{"formula": "Y6C2N", "sg": "C2/m", "case": "neutral Y vacancy (next to 3 C), 36-atom cell, from the pure elements", "xc": "PET-MAD-S 1.6 (machine-learned potential)", "defect formation enthalpy ΔH_f [eV]": 2.93}
{"formula": "HfZrSn2S8", "sg": "C2/m", "case": "neutral S vacancy (next to 2 Sn and 1 Zr), 24-atom cell, from the pure elements", "xc": "PET-MAD-S 1.6+D3(BJ) (machine-learned potential)", "defect formation enthalpy ΔH_f [eV]": 2.27}
{"formula": "PtCu6", "sg": "R-3", "case": "point defect O_i (q = 0), 28-atom cell, Cu-rich", "xc": "GGA-PBEsol", "defect formation enthalpy ΔH_f [eV]": 0.22}
{"formula": "In4Ga2P3Sb3", "sg": "P1", "case": "point defect V_In (q = 0) (site 1 of 4), 36-atom cell, from the pure elements", "xc": "GGA-PBEsol", "defect formation enthalpy ΔH_f [eV]": 2.06}
{"formula": "MgZn3SeTe3", "sg": "Cm", "case": "neutral Mg-on-Zn antisite (next to 1 Se and 3 Te), 32-atom cell, from the pure elements", "xc": "PET-OMat-S+D3(BJ) (machine-learned potential)", "defect formation enthalpy ΔH_f [eV]": -0.87}
{"formula": "HfZr4Se7Te3", "sg": "P3m1", "case": "point defect V_Zr (q = 0) (site 4 of 4), 45-atom cell, from the pure elements", "xc": "PET-OMat-S (machine-learned potential)", "remark": "doubtful: it includes the strain energy of another functional's geometry", "defect formation enthalpy ΔH_f [eV]": 6.88}
{"formula": "MnB2GeO6", "sg": "R-3", "case": "point defect V_O (q = 0), 40-atom cell, from the pure elements", "xc": "HSE", "remark": "doubtful: it includes the strain energy of another functional's geometry", "defect formation enthalpy ΔH_f [eV]": 5.73}
{"formula": "Ruddlesden–Popper antiperovskite Li7O2Br3", "case": "point defect V_Br (q = 0) (12-fold site), 24-atom cell, from the pure elements", "xc": "MACE-MPA-0 (machine-learned potential)", "defect formation enthalpy ΔH_f [eV]": 3.36}
{"formula": "Al3B2As5", "sg": "Cm", "case": "point defect V_B (q = 0), 30-atom cell, from the pure elements", "xc": "DFT-LDA", "remark": "doubtful: it includes the strain energy of another functional's geometry", "defect formation enthalpy ΔH_f [eV]": 1.44}
{"formula": "Ba2InGa7", "sg": "P-4m2", "case": "point defect V_Ga (q = 0) (site 4 of 5), 30-atom cell, from the pure elements", "xc": "PET-OMat-S (machine-learned potential)", "defect formation enthalpy ΔH_f [eV]": 1.18}
{"formula": "Pb4SnS5", "sg": "C2/m", "case": "neutral S interstitial, 30-atom cell, from the pure elements", "xc": "rev-vdW-DF2", "remark": "doubtful: it includes the strain energy of another functional's geometry", "defect formation enthalpy ΔH_f [eV]": 1.86}
{"formula": "Sn4Sb3Te", "sg": "Cmmm", "case": "neutral Sn vacancy (next to 5 Sb and 1 Te), 32-atom cell, from the pure elements", "xc": "GGA-PBEsol", "defect formation enthalpy ΔH_f [eV]": 1.17}
{"formula": "Zn3SSe2", "sg": "Cm", "case": "point defect V_Se (q = 0) (site 4 of 4), 36-atom cell, from the pure elements", "xc": "optB86b-vdW", "remark": "doubtful: it includes the strain energy of another functional's geometry", "defect formation enthalpy ΔH_f [eV]": 3.27}
{"formula": "MgSiO3", "sg": "Imm2", "case": "point defect Mg_Si (q = 0) (site 1 of 2), 30-atom cell, from the pure elements", "xc": "r²SCAN", "defect formation enthalpy ΔH_f [eV]": 5.49}
{"formula": "Zr3Ti3NiSb2", "sg": "P31m", "case": "neutral Ti vacancy, 27-atom cell, from the pure elements", "xc": "GGA-PBEsol", "defect formation enthalpy ΔH_f [eV]": 2.58}
{"formula": "CoGa4Al", "sg": "I4/mcm", "case": "point defect V_Ga (q = 0), 24-atom cell, from the pure elements", "xc": "r²SCAN+rVV10", "defect formation enthalpy ΔH_f [eV]": 0.72}